DFT results

1. amorphous InGaZnO4 cooled from the melt at 270 K/ps, O atom (neighbours Ga at 1.85 Å (which has 5 O), Zn at 1.99 Å (3 O), In at 2.10 Å (6 O); 2.76 Å from the defect) at an O vacancy holding one H (charge +1; as H on metal; the missing O was bonded to 2 In and 2 Zn; nearest metals Zn at 1.8 Å, Zn at 1.8 Å, In at 2.6 Å, In at 2.7 Å and Ga at 2.8 Å): r²SCAN ΔSCF (remark: not checked against measurements; a learned potential made the glass; without the cell's charged background, about 0.2 eV higher per unit of positive charge) XPS chemical shift ΔEb of the O 1s level relative to its mean in the defect-free film -0.05 eV